Computed values

| Formula | Symmetry | Case | Method | Remark | Result |
|---|---|---|---|---|---|
| nitrogen vacancy near the HfO2/GaN(0001) interface | - | 1.5 Å into the GaN from interface 1, the Ga face, (0001), of GaN against HfO2, total charge +1, reaction: the N vacancy + H2 → 2 H on its cations | HSE06 | one path at one site in one model; the start was held apart, and is no minimum; may include a change elsewhere in the stack; the path dips below its end; not checked against measurements | energy change of the reaction (products minus reactants) -1.94 eV |
| BN | F-43m | point defect Cr_i, neutral charge state | r2SCAN | rough, as an atom is too loosely held to be harmonic | k_stretch(Cr–N) for the 5th–6th nearest N 15.6 eV/Å² |
| thermal Ru ALD (precursor: Ru(DMPD)2, reactant gas: (CH3)2NNH2, substrate: Ru(0001)) | - | doses: 10 Pa for 2 s then 100 Pa for 10 s, with 5 s purges, dmpd: 2,4-dimethylpentadienyl | a mean-field microkinetic model on rev-vdW-DF2 (worse than guessing on published processes) | this model missed its lab check; the model has no sink for the precursor's carbon, so any that stays limits growth; self-limited growth, with solid C favoured | net Ru atom uptake per ALD cycle at 400 °C 0.32 atoms/nm² |
| elementary step Al(CH3)2ClI* → Al(CH3)2Cl* + I* on D0₂₃-type ZrAl3(110) with Al termination | - | - | optB88-vdW//rev-vdW-DF2 | the same calculation in rev-vdW-DF2 missed its lab check; the saddle is mainly another motion than the bond's breaking | activation energy (E_a) relative to the adsorbed reactant state 0.41 eV |
| surface reaction SiH3CH3* → CH3* + SiH3* over Si-terminated C54-phase TiSi2(111) pre-covered by 17.6 Ti atoms per square nanometre | - | lateral cell area: 1.36 nm² | rev-vdW-DF2 | not checked against measurements; the program warned about an electronic state; an adsorbed state may be short-lived; it may split as it lands | reaction energy for separately adsorbed reactants and products -0.50 eV |
| wurtzite AlN co-doped with B (12.5% of cation sites) and Gd (12.5% of cation sites) | - | zero external stress, single Al36B6Gd6N48 SQS cell, concerted ferroelectric switching via layered hexagonal geometry | r2SCAN | not checked against measurements | switching barrier E_b 295.6 meV per formula unit; ΔE between final and initial polarization states, E_final − E_initial, with dopants kept on their original sites -22.7 meV per formula unit |
| Ag | Fm-3m | pure shear stress on the (110) plane in the [001] direction | r2SCAN | - | true shear stress at a shear strain of 1.4% 0.58 GPa; true shear stress at a shear strain of 3.5% 1.48 GPa; true shear stress at a shear strain of 7% 3.02 GPa; true shear stress at a shear strain of 10.5% 4.38 GPa; true shear stress at a shear strain of 14% 5.46 GPa |
| amorphous In-Zn oxide (In:Zn = 5:1) | - | O atom (bonded to 3 In; 3.10 Å from the defect) at interstitial H (charge -1; as a hydroxyl; nearest metals In at 2.6 Å, In at 2.7 Å, In at 2.7 Å, In at 3.0 Å and In at 3.1 Å) | r2SCAN | not checked against measurements; a learned potential made the glass; it may ionize in a larger cell; metals trap two of the electrons, and in HSE06 such forms are almost never as stable as charge +1; includes a lasting rearrangement of the glass; without the cell's charged background, about 0.2 eV higher per unit of positive charge; with the core hole its sign may differ | O 1s binding energy shift in the initial-state approximation, relative to the O mean in the pristine film -0.12 eV; O 1s binding energy shift without final-state effects, relative to the same atom in the absence of the defect 0.41 eV |
| Zn4SeS3 | P-43m | point defect Sn_Zn, ordered phase of the alloy | DD-RSH-CAM | a charge may not be stable | (2+/+) thermodynamic transition level above the valence band edge 1.93 eV; (2+/+) thermodynamic transition level below the conduction band edge 1.78 eV; (+/0) thermodynamic transition level above the valence band edge 1.97 eV; (+/0) thermodynamic transition level below the conduction band edge 1.74 eV |
| 3C-SiC (F-43m) containing 3.0×10²¹ cm⁻³ of substitutional Zn_C (6.25% of the C sublattice) | - | neutral dopants arranged periodically, fixed undoped r2SCAN cell, without spin-orbit interaction | HSE06 on r2SCAN geometries | not checked against measurements | doping-induced energy shift of the lowest sublevel of the split minority-spin conduction band minimum -0.147 eV; spectral weight of the lowest level of the split conduction band edge (minority spin) 28 %; doping-induced shift of the second-lowest level of the split conduction band edge (minority spin) 0.339 eV; share of the conduction-band-edge spectral weight in its second-lowest split component (minority spin) 63 % |
| zinc-blende ZnS | - | V_Zn-Al_Zn complex, charge -1, Cs symmetry, atom: the defect's Al, with 4 S as neighbours | r2SCAN | the defect has a further local mode, which wasn't calculated | Einstein frequency along the stiffest axis (all other atoms fixed) 387 cm⁻¹; single-atom vibrational frequency along the axis of intermediate stiffness with all other atoms frozen 339 cm⁻¹; single-atom vibrational frequency in the softest direction with all other atoms frozen 334 cm⁻¹ |
| MoO2I2* → MoOI2* + O* on Mo(321) with 10.8 × 10¹⁴ O atoms/cm² present beforehand | - | lateral cell area: 1.11 nm² | optB88-vdW//rev-vdW-DF2 | the same calculation in rev-vdW-DF2 missed its lab check on clean surfaces' barriers; the barrier may be far too high, as the path may not begin at the reactant's lowest pose; the saddle has no imaginary mode on a rigid slab; the layer rearranges into a higher form than its reference, and a lower one may exist | E_a,app (from the gas-phase reactant) -2.54 eV; E_TS(covered) − E_TS(clean), both relative to the gas phase 4.20 eV |
| interstitial O near the a-HfO2/a-In2O3 interface | - | amorphous In2O3 side of interface 1, depth 1.0 Å, bound to 1 Hf and 2 In in the +2 charge state, 2 Hf and 2 In in the -2 state | TASK | one site in one model; the glass itself may hold the carrier; the defect moves or rebonds away from this site; not converged with the cell's size; the same calculation in HSE06 missed its lab check | +2/0 trap level above the valence band edge of amorphous In2O3 0.37 eV |
| rutile GeO2 | - | V_O-V_O complex, charge +1, spin 1/2, about C2h symmetry, nucleus: O with 3 Ge at 1.87 to 1.88 Å, 4.36 Å from the atom with the most spin, mean of 4 alike | PBEsol on HSE06 geometries | - | isotropic part of the ¹⁷O hyperfine tensor -6.37 MHz; A_dip(¹⁷O) (A∥ = A_iso + 2A_dip) -0.88 MHz; ¹⁷O quadrupole coupling constant 7.71 MHz; Voronoi spin population of the atom 0.005 electrons |
| a single W adatom at a close-packed step of V(110) | - | - | PBEsol | the same calculation in r2SCAN+rVV10 missed its lab check on metal adatoms; one such structure, met by chance | adsorption energy of the atom from vacuum, after it has incorporated into or reconstructed the surface -8.670 eV |
| organosilicate glass (SiCOH) in porous form (methyl:Si = 2:3, cell formula Si27C18O45H54) | - | reaction Si-O + CH3OH → Si-OCH3 + H-O of one molecule with one Si-O bond, encounter complex before reaction at one bond chosen for a low-lying saddle point, originally 1.64 Å long, with target Si attached to 3 O and 1 C and departing O to 2 Si at 128° relative to the bond | r2SCAN+rVV10 | the glass is a bond-switching model | leaving-group distance d(Si–O_lg) at the attacked Si 1.65 Å; distance between the attacked Si and the O of the molecule 4.23 Å; O–H distance (O from the molecule, H the transferred atom) 0.97 Å; interatomic distance between the departing O and the migrating H 4.10 Å |
| monoclinic ZrO2 | - | Y_Zr-N_O complex, charge +1, spin 1/2, on the O site with 3 Zr at a mean 2.09 Å, about C1 symmetry, nucleus: Zr with 6 O at 2.07 to 2.28 Å and 1 N at 2.28 Å, 2.28 Å from the atom with the most spin | r2SCAN on HSE06 geometries | - | C_Q(⁹¹Zr) 28.5 MHz; Voronoi spin population of the atom -0.007 electrons |
| Ta5N6 | P63/mcm | point defect Mg_Ta, energetically preferred site among the inequivalent ones | PBEsol on r2SCAN geometries | not checked against measurements | solution energy of Mg relative to bulk Mg and bulk Ta -0.86 eV |
| rhombohedral AlLaO3 | R-3c | V_O-Ca_La complex, charge +1, atom: Al with 5 O at 1.77 to 1.87 Å, 2.1 Å from the defect | r2SCAN | - | ground-state Bader charge of Al 2.48 e; Δq_Bader(Al) relative to the pristine bulk -0.04 e |
| product complex of the gas-phase ligand exchange Rh(acac)(cod) + AlI3 → Rh(cod)I + Al(acac)I2 | - | singlet; acac: acetylacetonate, cod: 1,5-cyclooctadiene | ωB97X-D3(BJ) | - | Al–O distance (bond formed in the reaction) 1.81 Å; Al-O Mayer bond order (bond formed by the reaction) 1.58 |
| zinc-blende SiGe | F-43m | S on Si's site, an ordered alloy, charge +1, spin 1/2, about Td symmetry, nucleus: Ge with 4 Si at 2.39 to 2.40 Å, 3.93 Å from the atom with the most spin, mean of 12 alike | PBEsol on HSE06 geometries | - | Voronoi spin population of the atom 0.002 electrons |
| the reactant complex of the gas-phase oxidative addition IrH(PF3)3 + N2H4 → IrH(NH2)2(PF3)3 | - | singlet | PW6B95-D3(BJ)//ωB97X-D3(BJ) | not checked against measurements; strong spin-orbit coupling is left out | enthalpy relative to the separated reactants at 298 K -76.3 kJ/mol |
| amorphous InGaO_x (In/Ga = 2/1) | - | O atom (bonded to 3 In and 1 Ga; 3.11 Å from the defect) at an O vacancy (charge +2; the missing O was bonded to 2 In and 1 Ga; nearest metals Ga at 2.0 Å, In at 2.3 Å, In at 2.5 Å, Ga at 2.7 Å and In at 3.0 Å) | r2SCAN | not checked against measurements; a learned potential made the glass; without the cell's charged background, about 0.2 eV higher per unit of positive charge; with the core hole its sign may differ | O 1s binding energy shift in the initial-state approximation, relative to the O mean in the pristine film 0.59 eV; O 1s binding energy shift without final-state effects, relative to the same atom in the absence of the defect -0.04 eV |
| bare Si(100), with buckled dimers (p(2×2)) | - | F atom (bonded to C; one of 6 alike) of intact adsorbed hexafluoroacetylacetone (enol), coverage 0.85 per nm² | r2SCAN ΔSCF on r2SCAN+rVV10 geometries | not checked against measurements | F 1s binding energy shift with respect to F bonded to C in Hhfac vapor, average of 6 like atoms -1.42 eV; initial-state part of the F 1s shift (relative to F bonded to C in gaseous Hhfac, a mean over 6 such atoms) -0.27 eV; final-state (screening) part of the F 1s shift (relative to F bonded to C in gaseous Hhfac, a mean over 6 such atoms) -1.15 eV |